At the r2SCAN+rVV10 level, melt-quenched amorphous B0.48N0.44H0.08 (ρ = 2.924 g/cm³) (remark: a learned potential made the glass; this method failed its lab check; its conductivities tend to be low) shows a thermal conductivity at 100 K from Allen-Feldman theory of 0.463 W m⁻¹ K⁻¹, a thermal conductivity at 150 K from Allen-Feldman theory of 0.882 W m⁻¹ K⁻¹, a thermal conductivity at 200 K from Allen-Feldman theory of 1.31 W m⁻¹ K⁻¹, a thermal conductivity at 250 K from Allen-Feldman theory of 1.70 W m⁻¹ K⁻¹, a thermal conductivity at 400 K from Allen-Feldman theory of 2.52 W m⁻¹ K⁻¹ and a thermal conductivity at 500 K from Allen-Feldman theory of 2.85 W m⁻¹ K⁻¹.
According to r2SCAN+rVV10, melt-quenched amorphous Si0.46H0.28N0.26 (ρ = 2.117 g/cm³) (remark: a learned potential made the glass) has a Young's modulus (Y) of 87.946 GPa, a bond length averaged over all bonds of 1.965 Å, a formation energy per atom of -0.398 eV/atom and a hydrostatic pressure of 0.020 GPa.